First-principles data

r²SCAN gives the Ag-Ga-Al compound AgGa3Al12 (space group P4/mmm) a PDOS(EF) of silver 4d orbitals per eV per atom of Ag of 0.067, a PDOS(EF) of gallium 4s orbitals per eV per atom of Ga of 0.087, a PDOS(EF) of gallium 4p orbitals per eV per atom of Ga of 0.29 and a PDOS(EF) of aluminum 3p orbitals per eV per atom of Al of 0.26.
r²SCAN gives La2Rh5SnB2 (space group P4/mbm) a PDOS(EF) of lanthanum 5d orbitals per eV per atom of La of 0.17, a PDOS(EF) of lanthanum 4f orbitals per eV per atom of La of 0.022, a PDOS(EF) of rhodium 4d orbitals per eV per atom of Rh of 0.37, a PDOS(EF) of tin 5s orbitals per eV per atom of Sn of 0.056, a PDOS(EF) of tin 5p orbitals per eV per atom of Sn of 0.22 and a PDOS(EF) of boron 2p orbitals per eV per atom of B of 0.16.